First-principles data

Q: What does r2SCAN meta-GGA give for Pb2SnSe3 in Immm (on the lattice of Pb2SnS3)?
A: The ⟨dNN⟩ is 2.937 angstrom and the mean distance d_avg of the 6 nearest atoms from the Se site is 2.962 angstrom.

Q: What does r2SCAN meta-GGA give for Li2InGaSe4 in I-4 (on the lattice of Li2InGaS4) (remark: without LO-TO splitting)?
A: The highest Γ-point phonon frequency is 480 cm^-1.

Q: What does PET-OMAD-S (machine-learned potential) give for AlPd in R-3m?
A: The isotropic shear modulus μ (Hill approximation) is 53.38 GPa, the isotropic Young's modulus in the Voigt–Reuss–Hill (VRH) scheme is 143.5 GPa, the stiffness matrix element C11 is 190.7 GPa, the stiffness matrix element C12 is 134.9 GPa, the stiffness matrix element C44 is 82.27 GPa and the ω_max(Γ) of the simulation cell is 274.8 cm^-1.

Task: estimate the r2SCAN meta-GGA result for half-Heusler RuZrTe.
Answer: heat of formation -0.83 eV atom⁻¹

Q: What does HSE12 give for GaFrO2 in I-42d?
A: The calculated E_gap is 5.01 eV.

Experimentally, unstrained Ga2O3 (C2/m) has an electronic permittivity of 3.7 (square of refractive index). Experimentally, unstrained Ga2O3 (β, C2/m) has a refractive index of 1.89.
Q: What does DFT (PBEsol) give for gallium sesquioxide in Pbcn ((100) in-plane biaxial strain of +2%)?
A: The lowest Γ-point phonon frequency excluding acoustic modes (imaginary reported as negative) is 126.5 cm^-1, the average high-frequency dielectric constant is 4.782 and the static refractive index n(0) averaged over directions is 2.187.

Q: What does HSE06 hybrid DFT give for Hf8Rh2AgAu in I4/mmm?
A: The calculated E_gap is 0.00 eV.

Q: What does r2SCAN+rVV10+SOC give for GaZr2Mg2 in I4/mmm?
A: The heat of formation is -0.25 eV atom⁻¹.

Task: estimate the BLYP result for YHOSe in P21/m.
Answer: calculated lowest direct bandgap 2.803 eV

Q: What does PET-OMAD-S (machine-learned potential) give for Al6N5P in P31m (+1.2% biaxial strain in the (0001) plane)?
A: The lattice thermal conductivity (κxx + κyy + κzz)/3 at 300 K is 59.62 W/m-K, the κL perpendicular to c at 300 K is 56.70 W/m-K, the lattice thermal conductivity in the c direction at 300 K is 65.45 W/m-K and the isotopically pure lattice thermal conductivity κ_pure at 300 K, averaged over x, y and z is 59.64 W/m-K.

Q: What does DFT (PBEsol) give for Cs4AuCuAs2 in C2/m (+0.75% uniaxial strain along [100])?
A: The lowest Γ-point phonon frequency excluding acoustic modes (imaginary reported as negative) is 35.66 cm^-1.

Task: estimate the rVV10 result for ordered LiCd0.5Zn0.5As in R3m.
Answer: volume 19.9 A^3/atom

Q: What does r2SCAN meta-GGA give for ordered Ga0.5Al0.5P0.25As0.75 in Pmm2?
A: The lowest Γ-point phonon frequency excluding acoustic modes (imaginary reported as negative) is 81.42 cm^-1, the lattice thermal conductivity (κxx + κyy + κzz)/3 at 300 K is 34.23 W/m-K and the isotopically pure lattice thermal conductivity κ_pure at 300 K, averaged over x, y and z is 34.88 W/m-K.

Task: estimate the MACE-MPA-0 (machine-learned potential) result for Ge2Sn4Se5Te in P3m1.
Answer: lowest Γ-point phonon frequency excluding acoustic modes (imaginary reported as negative) 24.44 cm^-1

Q: What does rSCAN give for GaNi2La in R-3m (cell parameters taken from LaNi2Si) (remark: doubtful: the average over energy may be far from the value at the Fermi level itself, and can even change the other way)?
A: The density of electronic states g(E) within roughly 0.2 eV on either side of the Fermi level is 0.693 states/eV per atom.

Q: What does DD-PBE0 give for dipotassium ditelluride in Pbam ((001) in-plane biaxial strain of -2.4%)?
A: The calculated E_gap is 1.70 eV.

Task: estimate the DFT (PBEsol) result for VCa2O3 in Immm (remark: doubtful).
Answer: average electron effective mass 1.04 m0

Q: What does r2SCAN meta-GGA give for Ga4CdP4Se in R3m ([0001] axis strained uniaxially by -0.5%)?
A: The ε(0) is 11.5.

Task: estimate the HSE06 hybrid DFT result for CuLuMgP2 in P3m1.
Answer: calculated E_gap 0.62 eV

Task: estimate the DFT (PBEsol) result for Al2RhPt in I-4m2.
Answer: heat of formation -0.86 eV atom⁻¹

Q: What does DFT (PBEsol) give for AgCsS in P-6m2?
A: The calculated lowest direct bandgap is 0.528 eV.

Q: What does mBEEF give for MoP in P-6m2 (+1.5% shear strain between [11-20] and [1-100])?
A: The density of electronic states g(E) within roughly 0.2 eV on either side of the Fermi level is 0.378 states/eV per atom, the average Fermi velocity is 6.285 10⁵ m/s, the directionally averaged bare plasma frequency is 5.450 eV and the directionally averaged resistivity–mean free path product is 11.50 10⁻¹⁶ Ω m².

Q: What does DFT (PBEsol) give for LiSiNO in R3m?
A: The static refractive index n(0) averaged over directions is 1.882 and the Δn (ne − no) is -0.175.

Task: estimate the DFT (PBEsol) result for Cs3SO4H in P-43m.
Answer: volume 23.1 A^3/atom